{"compound": "Ti2CrN", "space_group": "#194", "method": "PBEsol", "E_f [eV/atom]": -0.82}
{"compound": "TaW3Se8", "space_group": "#25", "system": "biaxially strained by -0.8% in the (010) plane", "method": "r²SCAN+D3(BJ)", "V/N [Å³/atom]": 20.6}